DFT results

bare Cu(111) surface, tricarbonyl(2,3-dimethylbutadiene)ruthenium adsorbed on a full inhibitor layer of acetylacetone (enol) (bound by Hacac → C5H7O2* + ½ H2; 2.7 per nm²), less one molecule per cell,, 1.48 nm² of surface per supercell
functional: transition-state theory on r²SCAN+rVV10
remark: not checked against measurements; the inhibitors move aside, over an unknown barrier; with estimated vibrations
Arrhenius activation energy of molecular desorption at 250 °C: 0.92 eV
log10 of the pre-exponential factor for molecular desorption in s⁻¹ at 250 °C: 18.4
log10 of the rate coefficient for molecular desorption in s⁻¹ at 150 °C: 7.4
log10 of the rate coefficient for molecular desorption in s⁻¹ at 250 °C: 9.6
log10 of the rate coefficient for molecular desorption in s⁻¹ at 350 °C: 11.0

HfSn (P2_13), crystal structure from r2SCAN
functional: DFT (PBEsol)
remark: the lattice has imaginary phonons at 295 K in one or more functionals
Sharvin conductance per unit area through the (001) plane: 0.479 ×10¹⁵ S/m²
Sharvin conductance per unit area through the (110) plane: 0.475 ×10¹⁵ S/m²
Sharvin conductance per unit area through the (111) plane: 0.482 ×10¹⁵ S/m²

Σ3 (111)[1-10] symmetric tilt grain boundary in bcc Mo
functional: r2SCAN meta-GGA
remark: not checked against measurements
work of separation per unit area: 4.41 J/m^2

bare TiN(100) versus amorphous Al2O3 with 7.2 OH per nm², initial uptake of dicarbonyl(methylcyclopentadienyl)(nitrosyl)molybdenum after the inhibitor bis(dimethylamino)dimethylsilane (100 Pa; a full layer wherever it stays), precursor at 10 Pa
functional: transition-state theory on optB88-vdW//r²SCAN+rVV10 (no better than guessing on published processes)
remark: r2SCAN+rVV10 missed its lab check on sticking probabilities; first steps on ideal surfaces, not a film's selectivity; one patch of a glass that a learned potential made; the slab has a lower form; this approach missed its lab check on selectivity; uptake on TiN(100) is rough
base-10 logarithm of the TiN(100)-to-Al2O3 uptake rate ratio at 150 °C: 16.9

the gas-phase dissociative electron attachment e⁻ + V(OMe)2 → V(OMe)⁻ + OCH3
functional: CCSD(T)//ωB97X-D3(BJ)
remark: not checked against measurements
0 K thermochemical threshold energy: 4.27 eV

Cu on the Al site at the Σ11 (113)[1-10] symmetric tilt grain boundary in L1_2 Al3Sc, Al-site substitution, d = 2.6 Å from the GB plane, GB area per solute 1.11 nm²
functional: r2SCAN meta-GGA
remark: not checked against measurements
ΔE_seg from a substitutional site in bulk Al3Sc (negative = attractive): 0.30 eV

the gas-phase protolysis ScCl3 + N2H4 → Sc(NH2NH)Cl2 + HCl
functional: transition-state theory with Eckart tunneling on r²SCAN-D4//ωB97X-D3(BJ)
remark: the same calculation in ωB97M-V missed its lab check on rates; overstated, as the saddle lies below the reactants; the pair may be trapped as a complex
base-10 logarithm of the limiting high-pressure rate constant k_∞ in cm³ molecule⁻¹ s⁻¹ at 100 °C: -13.0
base-10 logarithm of the limiting high-pressure rate constant k_∞ in cm³ molecule⁻¹ s⁻¹ at 200 °C: -12.3
base-10 logarithm of the limiting high-pressure rate constant k_∞ in cm³ molecule⁻¹ s⁻¹ at 300 °C: -12.2
base-10 logarithm of the limiting high-pressure rate constant k_∞ in cm³ molecule⁻¹ s⁻¹ at 400 °C: -12.2

nitrided SiO2 on 4H-SiC(11-20), Si atom (bonded to 1 O at 1.65 Å, 1 N at 1.79 Å and 2 C at 1.80 to 1.92 Å; 1.8 Å from the defect's centre; 0.7 Å into the 4H-SiC from the interface) at a C dangling bond (backed by three Si) (charge -1; 0.7 Å into the 4H-SiC from the interface) in a stack
functional: HSE06 hybrid DFT
remark: one small model of the interface
ground-state intrinsic atomic orbital charge q_IAO of Si: 1.35 e

bare Si(100), with buckled dimers (p(2×2)), surface Si atom (bonded to 3 Si, and to Cl of the adsorbate; 0.3 Å below the adsorbate-free surface's top heavy atom) beside the adsorbed product of the step MoO2Cl2 → MoO2Cl* + Cl*, coverage 0.85 per nm²
functional: r²SCAN on r²SCAN+rVV10 geometries
remark: the product may have lower forms; less sure, as electrons probably drifted into a level that the hole pulls down
QTAIM charge of Si in the presence of the core hole, including the hole's charge: -0.52 e

(0001) face of ruthenium with 25% of its hcp hollows filled by oxygen in a 2×2 superstructure, C atom (bonded to 2 H and C, and to Ru of the surface; one of 2 alike) of intact adsorbed C2H4, coverage = 0.99/nm2
functional: RPBE ΔSCF on r²SCAN+rVV10 geometries
remark: not checked against measurements
C 1s core-level shift relative to C bonded to 2 H and one C in gas-phase C2H4 after adding the work function of the adsorbate-free surface: -2.25 eV

amorphous Al2O3 with 7.2 OH/nm², hexanethiol adsorbed, 1.11 nm² of surface per supercell
functional: r²SCAN+rVV10
remark: not checked against measurements; crowded by its periodic images; one patch of a glass that a learned potential made; the slab has a lower form
adsorption energy for molecular (undissociated) adsorption, negative if favorable: -1.18 eV

freestanding Hf0.5Zr0.5O2 membrane with (001) faces and 6 cation layers, derived from the monoclinic P21/c polymorph, 27 Å² in-plane cell with alternate Hf and Zr layers, 1 O removed and 1 NH substituted at each of the two surfaces
functional: PBEsol on r²SCAN+rVV10 geometries
remark: not checked against measurements; sensitive to the arrangement of H
vacuum-level difference ΔE_vac between the two sides (absolute value): 0.12 eV

CoSi2, close-packed B-type step (triangular microfacet) on the (111) surface, fluorite structure, unreconstructed, terraces terminated by a complete Si-Co-Si trilayer, single-layer step, from vicinal (110) with terrace width 4.3 Å, third most stable edge termination in PBEsol at mid-range chemical potentials, lowest-coordinated atom 4-fold Co, Si deficit of 1 per period relative to bulk plus terraces
functional: r²SCAN+rVV10 on rescaled PBEsol geometries
remark: this method missed its lab check
E_step per period (μ halfway between the pure-element limits): 1750 meV
ledge energy per unit length at the centre of the chemical potential window set by the pure elements: 466.3 meV/Å
step formation energy per period in the Co-rich limit (μ_Co of pure Co): 1426 meV
step formation energy per period in the Si-rich limit (μ_Si of pure Si): 2074 meV

zinc-blende BAs, H interstitial defect (H_i), ground-state configuration in each charge state
functional: HSE06 hybrid DFT
remark: not checked against measurements
defect level E(+1/0) − E_v, hydrostatic strain with ΔV/V₀ = -1.5%: 0.649 eV
defect level E(+1/0) − E_v, hydrostatic strain with ΔV/V₀ = +1.5%: 0.621 eV
thermodynamic transition level +1/0 above the valence band edge for -2% biaxial strain on (001), in the most stable defect orientation: 0.556 eV
thermodynamic transition level +1/0 above the valence band edge for +2% biaxial strain on (001), in the most stable defect orientation: 0.409 eV
(+1/0) charge transition level above the VBM at -1% strain under uniaxial stress along [110], most favorable defect orientation: 0.548 eV
(+1/0) charge transition level above the VBM at +1% strain under uniaxial stress along [110], most favorable defect orientation: 0.558 eV

planar-constrained hexagonal h-GaN with 25% of the cations replaced by Sc, pinned to the wurtzite polymorph's (0001) surface mesh, biaxial in-plane strain of 0%, cation disorder from a single Ga36Sc12N48 SQS
functional: r2SCAN meta-GGA
remark: not checked against measurements
cell length a: 3.273 Å
c lattice parameter: 4.939 Å

gas-phase DI channel e⁻ + TiHF3 → 2e⁻ + TiF3⁺ + H
functional: B2GP-PLYP-D3(BJ)//ωB97X-D3(BJ)
remark: not checked against measurements
0 K thermochemical threshold energy: 11.66 eV